{"formula": "otherwise hydrogen-terminated Ge(001) 2x1 surface", "case": "reaction PH3(g) → PH2* + H* (dissociative adsorption) at the two atoms of one dimer (bare Ge and bare Ge), surface cell area 2.56 nm²", "xc": "transition-state theory on rev-vdW-DF2//r2SCAN+rVV10", "remark": "r2SCAN+rVV10 missed its lab check on barriers", "log10 of the gas-surface reaction rate in s⁻¹ per free site at a reactant gas pressure of 1 Torr and 300 °C": 1.9, "log10 of the gas-surface reaction rate in s⁻¹ per free site at a reactant gas pressure of 1 Torr and 400 °C": 1.9, "log10 of the gas-surface reaction rate in s⁻¹ per free site at a reactant gas pressure of 1 Torr and 500 °C": 2.0, "log₁₀ of the first-order rate constant for reaction from the adsorbed state, in s⁻¹, at 300 °C": 5.6, "log₁₀ of the first-order rate constant for reaction from the adsorbed state, in s⁻¹, at 400 °C": 6.6, "log₁₀ of the first-order rate constant for reaction from the adsorbed state, in s⁻¹, at 500 °C": 7.3}
{"formula": "the gas-phase dissociative electron attachment e⁻ + Te(OH) → Te⁻ + OH", "xc": "PBE0-D3(BJ)//ωB97X-D3(BJ)", "remark": "not checked against measurements", "thermodynamic energy threshold E_thr at 0 K [eV]": 0.68}